Calculated properties

compound; symmetry; system; functional; result; observed
ZB AsGa(110) surface; -; 8.0 Å film; PBEsol+D3(BJ); calculated Eg 1.03 eV; bulk AsGa (zincblende, F-43m): band gap 1.4 eV
tetragonal ordered Zr0.75Ti0.25N; #123; substitutional Pb impurity at the Zr site (Pb_Zr) (site 1 of 2), under +0.75% of biaxial strain in the (001) plane, 1 in 12; r2SCAN+SOC; N(E) within ~0.4 eV of EF 0.378 states/eV per atom; -
hexagonal BN; #187; 2D slab, 2 layers; non-SCC DFTB+LJ (tight binding); average electron effective mass 0.53 m0; -
quartz (O2Si); #154; (0001) facet, 7.3 Å film; HSE06@PBE; ionisation energy 9.88 eV; O2Si (amorphous): ionisation energy 9.4 eV